Simulation summary

Al at the [1-10]-tilt Σ3 (112) coherent twin boundary in body-centered cubic Mo, substituting for Mo, 2.74 solute atoms per nm²
functional: LAK + Landauer transport
remark: the same calculation in r2SCAN missed its lab check on pure metals' clean boundaries; the solute hardly binds there; the solute's site lies off the boundary plane; may not be converged
additional specific resistance due to the solute: 0.246 fΩ m²
RA: 0.922 fΩ m²
mean electron reflectance: 51.5 %
G/A (Landauer): 0.5588 ×10¹⁵ S/m²

interstitial C at the 31° (-5 -3 4)/(-3 2 1) asymmetric grain boundary in θ-CuAl2, site ranked 3 of 95 from the most stable by a learned potential, 0.91 solute atoms per nm²
functional: PBEsol + Landauer transport
remark: the same calculation in r2SCAN missed its lab check on pure metals' clean boundaries
additional specific resistance due to the solute: 0.081 fΩ m²
RA: 1.01 fΩ m²
mean probability of electron backscattering into the (-5 -3 4) grain for incidence from that grain: 50.6 %
mean probability of electron backscattering into the (-3 2 1) grain for incidence from that grain: 49.0 %
G/A (Landauer): 0.4917 ×10¹⁵ S/m²